CsAgO2 (Pmmm) by DFT (PBEsol) (remark: without LO-TO splitting) → highest zone-center phonon frequency 551 cm-1
Rb2LiTlI4 (P2/m) by r2SCAN+rVV10+SOC → mean electron effective mass 0.58 m_e
AuInTe2 (I-42d) by r2SCAN meta-GGA → lowest optical phonon at the zone centre (negative if imaginary) 15.86 cm⁻¹
HfZrN2O (I4mm), +1.5% uniaxial strain along [110] by MACE-MPA-0 (machine-learned potential) → volume 18 Å³/atom
MgSe2 (C2/m) by r2SCAN meta-GGA → volume 25 Å³/atom
L10 IrMn by DFT (PBEsol) → net magnetic moment 0.0 μB/atom
SbSeCl (P21/m), at the lattice parameters of AsSeCl by SevenNet-0+D3(BJ) (machine-learned potential) (remark: doubtful: it relaxed to a cell whose proportions differ from the given one's by over 8%) → lowest optical phonon at the zone centre (negative if imaginary) 44.19 cm⁻¹
InCu2Sn4 (R-3m), biaxial ε∥ = -1%, (11-20) plane by optB86b-vdW → density of states within about 0.2 eV of the Fermi level 0.386 states/eV per atom